Calculated properties

Task: estimate the r2SCAN+D3(BJ) result for the (11-20) surface of Al2CTe [R3m] (11.0 Å film).
Answer: calculated direct band gap 0.918 eV

In the lab, bulk GaAs (sphalerite, F-43m) shows a band gap of 1.42 eV (298 K).
Task: estimate the MS2 result for the (110) surface of GaAs (gallium(III) arsenide) (10.2 Å thick).
Answer: calculated direct band gap 1.211 eV

Q: What does DFT (LDA) give for the (112̄0) GaAlN₂ surface [P3m1] (7.8 Å thick)?
A: The calculated direct band gap is 2.204 eV.

Task: estimate the DFT-HSE06 result for Ge2BiSbTe5 [Cm] (remark: doubtful: the gap is so narrow that the bands may be crossed or inverted).
Answer: calculated direct band gap 0.401 eV